Simulation summary

B19 VPt / MACE-MPA-0 (machine-learned potential) / wavenumber of the lowest-lying optical phonon at the Brillouin zone centre (negative if imaginary): 75.84 cm-1
PtAu3 (space group C2/m, No. 12) / SevenNet-l3i5 (machine-learned potential) / wavenumber of the lowest-lying optical phonon at the Brillouin zone centre (negative if imaginary): 57.16 cm-1
Zr3PdZn2 (space group P4mm, No. 99) / MACE-MPA-0 (machine-learned potential) / wavenumber of the lowest-lying optical phonon at the Brillouin zone centre (negative if imaginary): 81.37 cm-1
cesium tin trichloride (space group I4/mcm, No. 140), lattice parameters set to CsSnBr3 values / LDA / wavenumber of the lowest-lying optical phonon at the Brillouin zone centre (negative if imaginary): -123.5 cm-1
BaHfBi2 (space group R-3m, No. 166), biaxially strained by -2% in the (0001) plane / HSE06 / wavenumber of the lowest-lying optical phonon at the Brillouin zone centre (negative if imaginary): 72.58 cm-1
In2Al3As3P2 (space group R3m, No. 160), at p = 1.5 GPa / r²SCAN / wavenumber of the lowest-lying optical phonon at the Brillouin zone centre (negative if imaginary): 42.62 cm-1 / ε∞ (isotropic average): 8.685 / directionally averaged long-wavelength refractive index: 2.947
InGaTeS5 (space group P1, No. 1) / LDA / wavenumber of the lowest-lying optical phonon at the Brillouin zone centre (negative if imaginary): 50.32 cm-1
SrZn2GaGe (space group Imm2, No. 44) / PBEsol / wavenumber of the lowest-lying optical phonon at the Brillouin zone centre (negative if imaginary): 68.03 cm-1 / electron-phonon coupling constant λ: 0.302 / average distance an electron travels between collisions at 300 K: 13.38 nm
cadmium diarsenide (space group I4122, No. 98) / BLYP+D3(BJ)-ATM / wavenumber of the lowest-lying optical phonon at the Brillouin zone centre (negative if imaginary): 42.30 cm-1
EuIr3B2 (space group P6/mmm, No. 191) / PBEsol / wavenumber of the lowest-lying optical phonon at the Brillouin zone centre (negative if imaginary): 94.62 cm-1
Sr2AlAsO6 (space group Fm-3m, No. 225), ε_[111] = -1%, uniaxial / PBEsol / wavenumber of the lowest-lying optical phonon at the Brillouin zone centre (negative if imaginary): 82.82 cm-1 / ε∞ (isotropic average): 4.170 / directionally averaged long-wavelength refractive index: 2.042 / Δn (ne − no): -0.002
CsAuS2 (space group P4/mbm, No. 127) / PET-MAD-S 1.6+D3(BJ) (machine-learned potential) / wavenumber of the lowest-lying optical phonon at the Brillouin zone centre (negative if imaginary): 24.22 cm-1 / Tr(κL)/3 at 300 K: 4.592 W/m-K / κph(300 K) perpendicular to the c axis: 1.381 W/m-K / κL along the c axis at 300 K: 11.01 W/m-K / lattice thermal conductivity (κxx + κyy + κzz)/3 at 300 K with one isotope per element: 4.605 W/m-K